Calculations on the reactant complex of the gas-phase ligand exchange BHBr2 + BH3 → BH2Br + BH2Br (S = 0) with ωB97M-V//ωB97X-D3(BJ) (remark: not checked against measurements) yield a ΔH(298 K) relative to separated reactants of -101.2 kJ/mol.
With r2SCAN meta-GGA, we obtain for an In atom (bonded to 5 O; to 4 O without the defect; 2.72 Å from the defect) at an O vacancy with one H 2.5 Å away (charge -1; as H on metal; the missing O was bonded to 4 In; the metals nearest to the vacant site are In at 1.9 Å, In at 2.0 Å, In at 2.5 Å, In at 2.7 Å and Ga at 3.6 Å) in amorphous InGaZnO4 of low density (5.53 g/cm³) (remark: such values missed their lab check, which had only other elements; a learned potential made the glass; metals trap two of the electrons, and in HSE06 such forms are almost never as stable as charge +1; includes a lasting rearrangement of the glass; the sign means little, as η is near 1) an indium-115 quadrupolar coupling C_Q of 171 MHz and a η (EFG) of 0.90.
Calculations on the band of the O-H stretch of weakly hydrogen-bonded OH bonded to three La (the higher in wavenumber of 2 such; one mode per cell) at the reacting site before the step O-HfCl3* + H2O → O-HfCl2(OH)* + HCl (earlier: HfCl4 binds at O-H and loses Cl as HCl) on hydroxylated hexagonal La2O3(0001), with 10.0 OH per nm² (1.2 nm² cell) with GGA-PBEsol (remark: not checked against measurements; one of several forms of this termination; rough, from few k-points) yield an IR band intensity per simulation cell (sum over both field directions parallel to the surface) of 61 km/mol.
Calculations on an O atom (neighbours Ga at 1.87 Å (which has 4 O), Ga at 1.94 Å (6 O), Ga at 1.94 Å (3 O); 2.71 Å from the defect) at interstitial H (charge -1; as H on metal; nearest metals Ga at 1.5 Å, Ga at 2.6 Å, Ga at 3.4 Å, Ga at 3.4 Å and Ga at 3.5 Å) in amorphous Ga₂O₃ (a-Ga₂O₃) with HSE06 ΔSCF on r2SCAN geometries (remark: not checked against measurements; a learned potential made the glass; usually not the lowest form at this charge; without the cell's charged background, about 0.2 eV higher per unit of positive charge) yield a XPS chemical shift ΔEb of the O 1s level relative to its mean in the defect-free film of -0.12 eV.
Calculations on the aqueous equilibrium [Ce(H2O)9]⁴⁺ + SO4²⁻ ⇌ [Ce(SO4)(H2O)7]²⁺ + 2 H2O (ligand, in any protonation state: sulfate) with PBE0-D3(BJ)/SMD//B3LYP-D4 with 12 explicit outer waters (remark: the same calculation in ωB97M-V/SMD missed its lab check; the method's mean absolute error on like measurements is 3.3 log units) yield a log10 of the association constant at 25 °C of 9.9.
With r2SCAN meta-GGA, we obtain for Taᵢ in β-trisilicon tetranitride (net magnetization 2 μB (q = +3), 3 μB (q = +2)) (remark: such barriers missed their lab check, and real ones can be far lower) a classical hole capture barrier at charge +2 from the configuration coordinate diagram of 0.08 eV and a Marcus barrier for valence-band hole capture by the +2 charge state of 0.08 eV.
With r2SCAN + harmonic transition-state theory, we obtain for Fᵢ migration in CoSi₂ (cobalt disilicide) [Fm3̄m, cubic] (remark: not checked against measurements; reaching this path from the most stable site may cost more) a log10 of the diffusion coefficient in m²/s at 100 °C of -29.6, a log10 of the diffusion coefficient in m²/s at 400 °C of -19.7, a log10 of the diffusion coefficient in m²/s at 800 °C of -15.2, a diffusion Ea (local Arrhenius slope, 400 °C) of 1.63 eV and a log10 of the diffusion pre-exponential factor D0 (m²/s) at 400 °C of -7.5.
Calculations on the ligand transfer F* + Ga(CH3)3 → CH3* + GaF(CH3)2, which hands CH3 to a top Zr atom (originally bonded to 6 F) on β-phase ZrF₄(100) (cell area 1.54 nm²) with ωB97M-V//r2SCAN+rVV10 (remark: r2SCAN+rVV10 missed its lab check on barriers; a higher saddle may lie on the way; a lower path may exist) yield a reaction barrier with respect to the adsorbed reactant of 0.12 eV, a TS energy relative to separated reactants of -0.75 eV and a reverse activation energy from the adsorbed products of 0.23 eV.
Calculations on the La(Al)–Hᵢ center in corundum (aluminium oxide) (charge 0, spin 1/2, about C1 symmetry, nucleus: O with 3 Al at 1.82 to 1.94 Å, 1 H at 1.97 Å and 1 La at 2.15 Å, 1.97 Å from the atom with the most spin) with r2SCAN on HSE06 geometries (remark: this charge is never the stable one) yield an electric quadrupole interaction constant eQV_zz/h of O-17 of 3.68 MHz and a Voronoi atomic spin population ρ of 0.049 electrons.
Calculations on the band of the symmetric C-H stretch of CH3 bonded to three Ru (one mode per cell) at the reacting site after the step InMe3 → InMe2* + Me* on bare Ru(0001) surface (simulation cell of 1.0 nm²) with r2SCAN+rVV10 (remark: such values missed their lab check in r2SCAN+rVV10; the product may have lower forms) yield a harm. freq. of 2769 cm^-1, an anharmonic wavenumber estimated from a Morse potential of 2623 cm^-1 and a vibrational wavenumber in the harmonic approximation with hydrogen exchanged for deuterium of 1988 cm^-1.
Calculations on F⁻-induced Ge–Si bond scission in the SiGe model cluster Ge(OH)₂F-SiH₃ in water (with 3 extra explicit water molecules and 1 M etchant, via an associative route) with PBE0-D3(BJ)/SMD//B3LYP-D4 (remark: this method missed its lab check) yield a Gibbs energy of activation Δ‡G for TS1 measured from the isolated reactants (formation of the Ge-F bond, 25 °C) of 14.3 kJ/mol.
With r2SCAN meta-GGA, we obtain for an O atom (bonded to 1 In and 2 Ga; 2.97 Å from the defect) at an O vacancy holding one H (charge -1; as H on metal; the missing O was bonded to 2 In and 1 Ga; nearest metals In at 1.6 Å, Ga at 1.8 Å, In at 2.5 Å, Ga at 3.1 Å and Ga at 3.3 Å) in amorphous indium-gallium oxide (1:2 In:Ga) (remark: such values missed their lab check; a learned potential made the glass; metals trap two of the electrons, and in HSE06 such forms are almost never as stable as charge +1) an oxygen-17 quadrupolar coupling C_Q of 5.32 MHz and a η (EFG) of 0.40.